DFT results

amorphous Si$_{3}$N$_{4}$ film surface with NH$_{2}$ and NH site densities of 4.3 and 4.3 nm⁻², respectively, reaction C5H9O2* + H2 → tBuCOOH + H* at a full inhibitor layer of pivalic acid (bound by tBuCOOH + NH2* → C5H9O2* + NH3; 3.4 per nm²), supercell area of 1.16 nm²
functional: optB88-vdW//r2SCAN+rVV10
remark: r2SCAN+rVV10 missed its lab check on layers' densities and losses; its edge-sharing tetrahedra may be unusually reactive; one patch of a glass that a learned potential made; the slab has a lower form
reaction energy before product desorption, relative to the separated reactants: 0.16 eV
reaction energy from the separated reactants to the separated products: 1.32 eV
desorption energy of the gaseous by-product: 1.17 eV

reaction Ru(dmbd)(CO)* → Ru(CO)* + dmbd* on Ru(0001), dmbd: 2,3-dimethylbutadiene
functional: RPBE//rev-vdW-DF2
remark: this method puts whole depositions too far uphill
Δ$_{r}$E for separately adsorbed species: 0.14 eV

surface reaction BHF_ads → BF_ads + H_ads on single-crystal Ir(211)
functional: rev-vdW-DF2
remark: not checked against measurements
Δ$_{r}$E for separately adsorbed species: -1.58 eV

the reaction dmap* → CH3CHCH2N(CH3)CH3* + O* on Al-terminated θ-CuAl2(001), dmap: 1-dimethylamino-2-propoxide
functional: rev-vdW-DF2
remark: not checked against measurements
Δ$_{r}$E for separately adsorbed species: -1.30 eV